Simulation summary

Compound & Space group & System & Theory & Remark & Result \\
\hline
Cd4S3Se & P3m1 & (11-20) surface, 6.4 Å film & AM05 & - & ionization energy 5.99 eV \\
CaNi2Si & P63/mmc & - & LDA & - & density of states within about 0.2 eV of the Fermi energy 0.554 states/eV per atom \\
AsCNb2 MAX phase & - & neutral vacant As site (Va(As)), calculated in a cell of 32 atoms & r2SCAN & - & density of states within about 0.4 eV of the Fermi energy 0.383 states/eV per atom \\
O8Re2TaV & Cmmm, #65 & neutral vanadium antisite on the Re site, calculated in a cell of 24 atoms & PBE & doubtful & density of states within about 0.4 eV of the Fermi energy 0.388 states/eV per atom; spin polarisation in the vicinity of the Fermi level 13.64 %; net μ_spin per cell 2.186 μ_B; maximum spin magnetic moment on a single atom 1.279 μ_B \\
ordered PdGe0.5Si0.5 & Pmc21, #26 & Zn on the Si site (Zn(Si)), 1 of 8 replaced & r2SCAN & doubtful: it includes the strain energy of another functional's geometry & substitutional energy -0.36 eV \\
Ga3P2As & I-4m2 & neutral Ga vacancy (next to 2 As and 2 P), 30-atom cell, from the pure elements & PBE & doubtful: it includes the strain energy of another functional's geometry & defect formation enthalpy ΔHf 3.17 eV \\
Mg2ZnSi3N6 & Cm & - & PW91 & doubtful: it includes the strain energy of another functional's geometry & E_f -0.76 eV per atom \\
Ca2F6Sr & - & (110)-cut slab, around 10 Å thick, {111} surface in the parent cubic setting & PBE & - & calculated Eg 6.44 eV \\